First-principles data

AgPb2SeI3 in P3m1 by PBE0 => formation energy -0.58 eV/atom
K5V3F20 in P-1 by r2SCAN+rVV10 => formation energy -3.08 eV/atom
elpasolite Cs2LiLaBr6 by r²SCAN => formation energy -2.11 eV/atom
NaSbP2S6 in P21 by r²SCAN => formation energy -0.52 eV/atom
SrCu2Si2 in I4/mmm by r2SCAN+rVV10 => formation energy -0.39 eV/atom
AlSbO4 in Pnc2 by HSE => formation energy -2.11 eV/atom
CsGaSi2O6 in C2221 by r²SCAN => formation energy -2.70 eV/atom
ScHf2Ti5N8 in I4/mmm by r²SCAN => formation energy -1.94 eV/atom